First-principles data

formula; symmetry; method; result
BaSrCu2; P6_3mc; r²SCAN+rVV10; "electrons per atom (filled shells, Ba 5p) 6.0; band centre from the Fermi level (filled shells, Ba 5p) -14.31 eV; electrons per atom (filled shells, Cu 3d) 9.9; band centre from the Fermi level (filled shells, Cu 3d) -3.07 eV"
Ti6AuC4; Cmcm; r2SCAN; "electrons per atom (filled shells, Ti 3d) 2.8; band centre from the Fermi level (filled shells, Ti 3d) -2.55 eV; electrons per atom (filled shells, Au 5d) 9.5; band centre from the Fermi level (filled shells, Au 5d) -5.64 eV; electrons per atom (filled shells, C 2p) 3.4; band centre from the Fermi level (filled shells, C 2p) -3.16 eV"
AuGeS; Pca2_1; r2SCAN; "electrons per atom (filled shells, S 3p) 4.6; band centre from the Fermi level (filled shells, S 3p) -3.76 eV"
Na2Ag2TiS4; I-42m; r²SCAN+rVV10; "electrons per atom (filled shells, Ag 4d) 9.8; band centre from the valence band top (filled shells, Ag 4d) -3.59 eV; electrons per atom (filled shells, Ti 3d) 2.8; band centre from the valence band top (filled shells, Ti 3d) -2.83 eV; electrons per atom (filled shells, S 3p) 4.9; band centre from the valence band top (filled shells, S 3p) -2.78 eV"
BaPbCdBr6; P-31c; r²SCAN+rVV10; "electrons per atom (filled shells, Ba 5p) 6.0; band centre from the valence band top (filled shells, Ba 5p) -11.60 eV; electrons per atom (filled shells, Pb 6s) 2.0; band centre from the valence band top (filled shells, Pb 6s) -6.04 eV; electrons per atom (filled shells, Pb 6p) 1.4; electrons per atom (filled shells, Cd 4d) 10"
Y2Ni15Ir2; R-3m; r2SCAN; "electrons per atom (filled shells, Y 4d) 2.2; band centre from the Fermi level (filled shells, Y 4d) -2.81 eV; electrons per atom (filled shells, Ni 3d) 8.8; band centre from the Fermi level (filled shells, Ni 3d) -2.17 eV; electrons per atom (filled shells, Ir 5d) 8.0; band centre from the Fermi level (filled shells, Ir 5d) -3.60 eV"
Hf3GaCN; P-3m1; r2SCAN; "electrons per atom (filled shells, Hf 5d) 2.7; band centre from the Fermi level (filled shells, Hf 5d) -3.39 eV; electrons per atom (filled shells, Ga 4s) 1.2; band centre from the Fermi level (filled shells, Ga 4s) -6.21 eV; electrons per atom (filled shells, Ga 4p) 2.2; band centre from the Fermi level (filled shells, Ga 4p) -2.50 eV"
Sc5Ga5Al2; C2/m; r2SCAN; "electrons per atom (filled shells, Al 3p) 2.2; band centre from the Fermi level (filled shells, Al 3p) -3.53 eV"
NaAc2TaO6; P21/c; r2SCAN; "electrons per atom (filled shells, O 2p) 4.9; band centre from the valence band top (filled shells, O 2p) -1.58 eV"
Sc3Au; Pnma; r2SCAN; "electrons per atom (filled shells, Sc 3d) 1.9; band centre from the Fermi level (filled shells, Sc 3d) -1.31 eV; electrons per atom (filled shells, Au 5d) 9.5; band centre from the Fermi level (filled shells, Au 5d) -5.24 eV"
PtZnGe; P4/nmm; r2SCAN; "electrons per atom (filled shells, Ge 4p) 2.7; band centre from the Fermi level (filled shells, Ge 4p) -4.19 eV"
IrPd2In3; Cmmm; r2SCAN; "electrons per atom (filled shells, Ir 5d) 8.2; band centre from the Fermi level (filled shells, Ir 5d) -2.60 eV; electrons per atom (filled shells, Pd 4d) 9.4; band centre from the Fermi level (filled shells, Pd 4d) -3.42 eV; electrons per atom (filled shells, In 5s) 1.0; band centre from the Fermi level (filled shells, In 5s) -7.03 eV"
Zn6Ga12Sn; R-3m; r2SCAN; "electrons per atom (filled shells, Zn 3d) 9.9; band centre from the Fermi level (filled shells, Zn 3d) -7.80 eV; electrons per atom (filled shells, Ga 4s) 1.3; band centre from the Fermi level (filled shells, Ga 4s) -6.02 eV; electrons per atom (filled shells, Ga 4p) 2.3; band centre from the Fermi level (filled shells, Ga 4p) -3.93 eV"
ScPaSe4; C2/m; r²SCAN+rVV10; "electrons per atom (filled shells, Sc 3d) 1.6; electrons per atom (filled shells, Pa 6d) 2.8; electrons per atom (filled shells, Pa 5f) 1.6; band centre from the valence band top (filled shells, Pa 5f) -1.29 eV; electrons per atom (filled shells, Se 4p) 4.4; band centre from the valence band top (filled shells, Se 4p) -2.01 eV"
spinel MgMn2O4; I4_1/amd; r²SCAN+U; "electrons per atom (filled shells, Mn 3d) 4.9; band centre from the valence band top (filled shells, Mn 3d) -3.63 eV; electrons per atom (filled shells, O 2p) 5.2; band centre from the valence band top (filled shells, O 2p) -3.52 eV"
C4H8N2O2S; P-1; r²SCAN+rVV10; "electrons per atom (filled shells, C 2p) 2.9; band centre from the valence band top (filled shells, C 2p) -5.29 eV; electrons per atom (filled shells, H 1s) 0.6; band centre from the valence band top (filled shells, H 1s) -5.53 eV; electrons per atom (filled shells, O 2p) 4.5; band centre from the valence band top (filled shells, O 2p) -3.07 eV"
moissanite-6H (SiC); -; r2SCAN; "electrons per atom (filled shells, Si 3p) 2.0; electrons per atom (filled shells, C 2p) 3.8; band centre from the valence band top (filled shells, C 2p) -3.66 eV"
HoHO; F-43m; r2SCAN; "electrons per atom (filled shells, Ho 5d) 1.4; band centre from the valence band top (filled shells, Ho 5d) -2.58 eV; electrons per atom (filled shells, O 2p) 4.9; band centre from the valence band top (filled shells, O 2p) -2.34 eV; electrons per atom (filled shells, H 1s) 1.2; band centre from the valence band top (filled shells, H 1s) -1.85 eV"
NaAg2YF6; C2/m; r2SCAN; "electrons per atom (filled shells, Ag 4d) 9.9; band centre from the valence band top (filled shells, Ag 4d) -0.53 eV; electrons per atom (filled shells, Y 4d) 1.0; band centre from the valence band top (filled shells, Y 4d) -3.81 eV; electrons per atom (filled shells, F 2p) 5.7; band centre from the valence band top (filled shells, F 2p) -3.19 eV"
RbZnI3; Cmc21; r²SCAN+rVV10; "electrons per atom (filled shells, Rb 4p) 6.0; band centre from the valence band top (filled shells, Rb 4p) -10.22 eV; electrons per atom (filled shells, Zn 3d) 10; band centre from the valence band top (filled shells, Zn 3d) -6.06 eV; electrons per atom (filled shells, I 5p) 5.6; band centre from the valence band top (filled shells, I 5p) -1.28 eV"
Cs2TeS3; P2_1/c; r²SCAN+rVV10; "electrons per atom (filled shells, Cs 5p) 6.0; band centre from the valence band top (filled shells, Cs 5p) -7.41 eV; electrons per atom (filled shells, Te 5s) 1.7; band centre from the valence band top (filled shells, Te 5s) -11.60 eV; electrons per atom (filled shells, Te 5p) 3.2; electrons per atom (filled shells, S 3p) 4.9"
C15H10N2OS; P-1; r²SCAN+rVV10; "electrons per atom (filled shells, C 2p) 2.7; band centre from the valence band top (filled shells, C 2p) -4.95 eV; electrons per atom (filled shells, H 1s) 0.7; band centre from the valence band top (filled shells, H 1s) -5.76 eV; electrons per atom (filled shells, O 2p) 4.2; band centre from the valence band top (filled shells, O 2p) -4.62 eV"
SrRhZn2Ga; P4/mmm; r2SCAN; "electrons per atom (filled shells, Ga 4p) 2.7; band centre from the Fermi level (filled shells, Ga 4p) -2.64 eV"
Tl3U2PuSe6; C2/m; r²SCAN+rVV10; "electrons per atom (filled shells, Pu 6d) 2.0; electrons per atom (filled shells, Pu 5f) 5.4; band centre from the valence band top (filled shells, Pu 5f) -1.06 eV; electrons per atom (filled shells, Se 4p) 4.4; band centre from the valence band top (filled shells, Se 4p) -3.39 eV"